1. freestanding (110)-oriented rutile SnO₂ (P42/mnm) film 2 cation layers thick, clean slab: r2SCAN+rVV10 (remark: not checked against measurements; the k-mesh can miss a band edge) ionisation energy (mean of both faces) 8.09 eV, electron affinity (mean of both faces) 6.37 eV, calculated band gap (counting any surface states) 1.72 eV